DFT results

We ran r2SCAN+U on NiSnF6 (space group C2/m) and found that its theoretical band gap is 4.44 eV.
We ran r2SCAN+rVV10 on C21H19N3O4 (space group P1) and found that its hole mass (at 5° from [110]) is 6.6 m_e and its hole mass (at 22° from [1−10]) is 10 m_e.
We ran r2SCAN on MoIrGa (space group I4mm) and found that its mean Bader charge (Mo) is 0.59 e, its mean Bader charge (Ir) is -0.88 e and its mean Bader charge (Ga) is 0.30 e.
When Rb5KH6 (space group C2/m) is calculated with r2SCAN+rVV10, the electrons per atom (filled shells, Rb 4p) is 6.0, the band centre from the valence band top (filled shells, Rb 4p) is -10.46 eV, the electrons per atom (filled shells, K 3p) is 6.0, the band centre from the valence band top (filled shells, K 3p) is -13.15 eV, the electrons per atom (filled shells, H 1s) is 1.6 and the band centre from the valence band top (filled shells, H 1s) is -0.47 eV.
When Cu3MoS4 (space group P-43m) is calculated with r2SCAN, the formation energy is -0.45 eV per atom.
We ran r2SCAN on Ra2AcSbO6 (space group R-3) and found that its nearest neighbours (Sb–O) is 2.01 Å, its nearest neighbours (Ac–O) is 2.44 Å and its nearest neighbours (Ra–O) is 2.92 Å.
We ran r2SCAN on ScMg2Pt9 (space group P4/mmm) and found that its field gradient Vzz (Sc) is -0.04 ×10²¹ V/m², its field gradient's asymmetry (Sc) is 0.00, its quadrupole coupling size (Sc) is 0.229 MHz, its highest NQR line (Sc) is 0.049 MHz, its field gradient Vzz (Mg) is 0.06 ×10²¹ V/m² and its field gradient's asymmetry (Mg) is 0.00.
We ran r2SCAN on MgAg4Sn (space group Cmmm) and found that its nearest neighbours (Ag–Ag) is 2.87 Å, its nearest neighbours (Mg–Ag) is 2.92 Å and its nearest neighbours (Ag–Sn) is 2.94 Å.